DFT results

Q: What does r2SCAN+U give for Cu3 O8 Pb2 Sm1 Sr2 (space group P4/mmm)?
A: The largest local spin moment inside an atomic sphere, neglecting 4f moments is 0.59 μ_B.

Q: What does r2SCAN+rVV10 give for C36H29N3O8 (space group P1)?
A: The average Bader charge of C is 0.31 e, the average Bader charge of H is 0.07 e, the average Bader charge of O is -1.19 e and the average Bader charge of N is -1.27 e.

Q: What does r2SCAN+rVV10 give for C7H16AgN3O4 (space group P-1)?
A: The hole effective mass at 12° from the normal to the bc plane is 10 m_0 and the hole eff. mass (16° from c) is 24 m_0.

Q: What does r2SCAN meta-GGA give for B3 Rh1 Ta1 (space group Cmcm)?
A: The lightness in the CIE L*a*b* color space is 79, the a* is -3, the CIELAB yellow-blue coordinate b* is 3 and the CIELAB chroma C* is 4.